Sn4ZnCdO10 in Amm2 / DFT-LDA / conduction-band effective mass 0.20 m₀
BiSbI6, isolated sheet, uniaxial strain of +2% parallel to the shortest primitive vector / DFT-LDA / conduction-band effective mass 0.50 m₀
AlGa2Sc3N6 in Cm / AM05 / conduction-band effective mass 0.33 m₀
GeSiN2O in Cm, -1.5% uniaxial strain along [010] / GGA-PBE / conduction-band effective mass 0.45 m₀
Pb4SSeTe2 in R3m / GGA-PBEsol / conduction-band effective mass 0.66 m₀
Al2YN3 in Cmc21, uniaxial strain ε = +2% along [010] / GGA-PBE / conduction-band effective mass 0.60 m₀
lead sulfite in P21/m, under biaxial strain of +0.75% in the (010) plane / LAK / conduction-band effective mass 0.68 m₀
HfSiC2 in P63mc / optB88-vdW / conduction-band effective mass 0.32 m₀